Simulation summary

## tetragonal KCdAs in P4/nmm, no. 129
HSE results
calculated lowest direct bandgap: 0.83 eV

## tetragonal LiMg2In in I4/mmm, no. 139
GGA-PBE results
net magnetization: 0.0 Bohr magnetons per atom

## tetragonal NdAuAs2 in I-4m2, no. 119
r²SCAN+rVV10 results
remark: 4f moments left out
net magnetization: 0.0 Bohr magnetons per atom

## tetragonal ZrNi2Ir in P4/mmm, no. 123
r²SCAN results
crystal density: 12.04 g/cm3
atomization energy per atom: 6.09 eV/atom
electronic density of states at the Fermi level N(E_F): 0.683 per eV per atom